Computed values

PBEsol predicts that Ga$_{2}$AlB$_{2}$N$_{5}$ (space group Cm) has a G$_{VRH}$ of 140.3 GPa, a Young's modulus (Voigt–Reuss–Hill average) of 350.4 GPa, a Poisson's ratio (Hill) of 0.249, an empirical-model Hv of 21.18 GPa and a longitudinal sound speed in the polycrystalline material of 9.277 km s⁻¹.